DFT results

1. CrNi2 (No. 194): HSE06 (remark: doubtful: the cell isn't fully relaxed) lowest q = 0 optical phonon frequency ν_opt (minus sign if imaginary) -104.2 cm⁻¹
2. SrAlO3 (Pm-3m): HSE06 lowest q = 0 optical phonon frequency ν_opt (minus sign if imaginary) 202.1 cm⁻¹
3. SrPtCu (No. 187): vdW-DF-C09 lowest q = 0 optical phonon frequency ν_opt (minus sign if imaginary) 105.9 cm⁻¹
4. RhGeO4 (Cmmm), +1% uniaxial strain along [010]: MACE-MPA-0 (machine-learned potential) lowest q = 0 optical phonon frequency ν_opt (minus sign if imaginary) 83.23 cm⁻¹
5. GeSi7 (Cm): PBEsol lowest q = 0 optical phonon frequency ν_opt (minus sign if imaginary) 89.41 cm⁻¹
6. InGa3AlSb5 (No. 160), +1% (0001) biaxial strain: GAM lowest q = 0 optical phonon frequency ν_opt (minus sign if imaginary) 30.96 cm⁻¹
7. GaB3Sb2As2 (No. 8), +1% uniaxial deformation along [010]: r²SCAN (remark: doubtful: differences from other cells or methods may come from unequal k-meshes, smearings or other settings) lowest q = 0 optical phonon frequency ν_opt (minus sign if imaginary) 41.40 cm⁻¹
8. Fe8B3C (No. 89): MACE-MPA-0 (machine-learned potential) lowest q = 0 optical phonon frequency ν_opt (minus sign if imaginary) -287.4 cm⁻¹
9. GeSi6C (R3m), at 10 GPa: SevenNet-0 (machine-learned potential) lowest q = 0 optical phonon frequency ν_opt (minus sign if imaginary) 77.49 cm⁻¹
10. MgScTi (No. 156): HSE12 lowest q = 0 optical phonon frequency ν_opt (minus sign if imaginary) 100.2 cm⁻¹
11. RbCdIrH6 (No. 216): r²SCAN lowest q = 0 optical phonon frequency ν_opt (minus sign if imaginary) -45.44 cm⁻¹
12. CaAg2Se2 (P-3m1): r²SCAN lowest q = 0 optical phonon frequency ν_opt (minus sign if imaginary) 66.53 cm⁻¹
13. Sc2GaN3 (No. 139): PBEsol lowest q = 0 optical phonon frequency ν_opt (minus sign if imaginary) 61.25 cm⁻¹
14. wurtzite-derived Zn3MoN4: PET-OMat-S (machine-learned potential) lowest q = 0 optical phonon frequency ν_opt (minus sign if imaginary) 99.95 cm⁻¹
15. BiIn2SbTe6 (No. 8): rVV10 lowest q = 0 optical phonon frequency ν_opt (minus sign if imaginary) 31.83 cm⁻¹
16. Hg3As2I2 (C2/m), at 2 GPa: rVV10 lowest q = 0 optical phonon frequency ν_opt (minus sign if imaginary) 25.39 cm⁻¹